We ran G0W0 with spin-orbit coupling on As2Te2S (space group R-3m) and found that its calculated band gap is 0.74 eV.